First-principles data

Mg₂ZnO₃ in P-6m2, Cu on the Mg site (site 2 of 3), 8.33% Cu doping by GGA-PBE → total magnetic moment per cell 1.001 μ_B, largest atomic spin magnetic moment 0.589 μ_B